| formula | symmetry | case | theory | remark | isotropic hyperfine coupling constant a_iso for ¹¹⁵In [MHz] | axial hyperfine parameter b for indium-115 (with A∥ = a + 2b) [MHz] |
|---|---|---|---|---|---|---|
| bixbyite In₂O₃ | Ia-3, #206 | substitutional Ag on the In site, charge +1, spin 1/2, on the In site with 6 O at a mean 2.18 Å, about Ci symmetry, nucleus: In with 6 O at 2.11 to 2.22 Å, 3.84 Å from the atom with the most spin, mean of 2 alike | HSE06 | the isotropic part lacks core polarization | -8.12 | 0.66 |